Task: estimate the LDA result for Bi2In2Pd4SbSn (space group Cm, #8) (remark: doubtful: it includes the strain energy of another functional's geometry).
Answer: energy of mixing ΔE_mix (reference states: InPd2SnBi and InPd2SbBi, both in space group C2/m) -0.168 meV per atom